Task: estimate the PBEsol at r²SCAN's lattice result for S on Zn's site in zinc-blende ZnS in F-43m (charge +2, Cs symmetry, local vibrational mode: the 3rd highest of 3 found about its light atoms, mostly of atoms other than the defect's S, in a phonon gap) (remark: its lab check passed, but had no case like this; the structure may be metastable in r2SCAN; the ground state's spin is unsure; the defect has a further local mode, which wasn't calculated).
Answer: ω_harm (64-site cell, 1 k-point) 235 cm-1

Task: estimate the HSE06 at r²SCAN's lattice result for a C_P-P_In pair in zinc blende indium phosphide (charge -1, C3v symmetry, local vibrational mode: the 2nd highest of 6, 2-fold degenerate).
Answer: ω_harm (64-site cell, 1 k-point) 412 cm-1

Q: What does rev-vdW-DF2 give for CH3CHCHC adsorbed on η2-CuAl(001) terminated by Al and Cu (axes b < c < a)?
A: The minimum adsorbate–surface C–Al distance is 1.91 Å, the minimum adsorbate–surface C–Cu distance is 2.07 Å, the maximum C-C bond length within the adsorbate is 1.51 Å and the d(C–H) in the adsorbate is 1.10 Å.

Task: estimate the r²SCAN+rVV10 result for one CO2 molecule in amorphous TiSi2O6 (at one cell's lowest site, centred 2.98 Å from the nearest atom of the undisturbed glass, closest contact O to Ti 2.88 Å, at rest) (remark: a learned potential made the glass; for the intact gas, which may also react with the glass).
Answer: atoms-in-molecules (AIM) net molecular charge -0.02 e, maximum bond length in the molecule 1.173 Å, maximum host-atom displacement 0.10 Å and strain energy stored in the glass 0.04 eV

Task: estimate the r²SCAN result for an O atom (of a hydroxyl; neighbours Zn at 1.97 Å (which has 4 O), Zn at 2.10 Å (3 O), Zn at 2.12 Å (4 O); H at 0.973 Å; 0.97 Å from the defect) at interstitial H (charge -1; as a hydroxyl; nearest metals Zn at 2.6 Å, Zn at 2.7 Å, Zn at 2.9 Å, Ga at 3.0 Å and In at 3.2 Å) in amorphous In-Ga-Zn oxide (In:Ga:Zn = 1:3:6) (remark: not checked against measurements; a learned potential made the glass; it may ionize in a larger cell; metals trap two of the electrons, and in HSE06 such forms are almost never as stable as charge +1; without the cell's charged background, about 0.2 eV higher per unit of positive charge; with the core hole its sign may differ).
Answer: initial-state oxygen 1s core-electron binding energy minus its mean value in the film without defects 0.16 eV and initial-state O 1s core-level binding energy shift relative to the same atom in the defect-free structure 0.39 eV

Task: estimate the HSE result for a Mg_Hf-Nb_Hf pair in monoclinic hafnium oxide (spin-1/2 center with charge -2 and roughly C1 symmetry).
Answer: net unpaired spin on all hafnium atoms combined 0.03 electrons, net unpaired spin on all magnesium atoms combined 0.00 electrons, net unpaired spin on all niobium atoms combined 0.77 electrons and net unpaired spin on all oxygen atoms combined 0.19 electrons

Q: What does r²SCAN+rVV10 on r²SCAN geometries give for an isolated Co atom dissolved in a-SiOₓ of composition x = 1.5 (EF = E_CBM − Eg/2) (remark: not checked against measurements; the glass is a bond-switching model; no lower charge was tried)?
A: The energetically favoured charge state is 0.00 e.

Q: What does r²SCAN give for a Ga atom (bonded to 4 O; 3.97 Å from the defect) at an O vacancy with one H 2.6 Å away (charge -1; as H on metal; the missing O was bonded to 2 In and 1 Ga; the metals nearest to the vacant site are Ga at 1.6 Å, In at 1.9 Å, In at 2.0 Å, Ga at 3.6 Å and In at 3.7 Å) in a-In-Ga-O (cation ratio In:Ga = 1:1) (remark: not checked against measurements; a learned potential made the glass; metals trap two of the electrons, and in HSE06 such forms are almost never as stable as charge +1; without the cell's charged background, about 0.2 eV higher per unit of positive charge; with the core hole its sign may differ)?
A: The initial-state gallium 1s core-electron binding energy minus its mean value in the film without defects is -0.01 eV and the initial-state Ga 1s core-level binding energy shift relative to the same atom in the defect-free structure is -0.07 eV.

Task: estimate the r²SCAN result for a free-standing 1.78 nm thick (10-11) film of Ti in P63/mmc (16 atomic layers, both faces Ti-terminated and cut 0.37 Å above the next layer) (remark: magnetic here, unlike the bulk, perhaps spuriously; functionals differ widely on its moments).
Answer: highest atom-resolved magnetic moment 1.12 Bohr magnetons, minimum local magnetic moment (negative if antiparallel to the largest) -0.14 Bohr magnetons and net magnetic moment per 16-atom cell (sum of atomic moments) 3.06 Bohr magnetons

Task: estimate the rev-vdW-DF2 result for Nb_6 on fully CH3-terminated Si(111) (one CH3 on each top Si atom) (best structure from the search, no reaction with the substrate) (remark: the same calculation in r2SCAN+rVV10 missed its lab check; may include a change of the surface itself; rests on an intact structure that is metastable against reacting with the surface).
Answer: excess energy per atom relative to the bulk metal 2.79 eV, E_4 + E_2 − EN (adsorbed clusters, N the total number of atoms) 5.62 eV and E_3 + E_3 − EN (adsorbed clusters, N the total number of atoms) 6.28 eV

Q: What does rev-vdW-DF2//r²SCAN+rVV10 give for the reaction HCl(g) → HCl(surface, split or whole) on GaAs(110) slab with 6.7 HCl per nm² adsorbed on its originally bare surface (1.35 nm² surface cell) (remark: r2SCAN+rVV10 missed its lab check on metals; a rebuilt layer, which a real surface needn't reach)?
A: The mean ΔE_rxn from zero up to this coverage is -0.89 eV and the coverage-averaged reaction energy, 4.4 nm⁻² → this coverage is -0.18 eV.

Q: What does transition-state theory with Eckart tunneling on ωB97M-V//ωB97X-D3(BJ) give for the gas-phase protolysis of the rhodium hexafluoroacetylacetonate Rh(hfac)(CO)2 by HCOOH to Rh(HCOO)(CO)2 + enol Hhfac (Hhfac: hexafluoroacetylacetone (enol), hfac: hexafluoroacetylacetonate) (remark: this method missed its lab check on rates; part of the path wasn't followed, so the barrier may be higher)?
A: The log10(k∞/k_coll) at 100 °C is -7.3, the log10(k∞/k_coll) at 200 °C is -6.7, the log10(k∞/k_coll) at 300 °C is -6.4 and the log10(k∞/k_coll) at 400 °C is -6.1.